Computed values

Substitutional Zr on the Si site at the interstitial-type Frank partial dislocation in Si (Fd-3m, No. 227) (Burgers vector 1/3⟨111⟩, line along ⟨110⟩, fault plane (111), core structure: 5/7 ring, with every atom fourfold, one defect per 15.4 Å of line) was studied in r2SCAN meta-GGA, where its shortest interatomic distance to Zr at the core in charge state 0 equals 2.57 Å, its Löwdin atomic charge of Zr at the dislocation core (defect charge state 0) equals 0.65 e, its distance of the lowest-energy site from the dislocation core centre, charge state 0 equals 1.8 Å and its Voronoi excess volume, before segregation, of its most favourable core site at charge 0 equals 5.0 %.